MACE-MPA-0 (machine-learned potential) predicts that RuCoH3 in Cmcm (remark: without LO-TO splitting) has a highest optical phonon frequency at Γ of 1358 cm⁻¹.

PET-OMat-S (machine-learned potential) predicts that In5B2P4As3 in R3m (remark: without LO-TO splitting) has a highest optical phonon frequency at Γ of 602 cm⁻¹.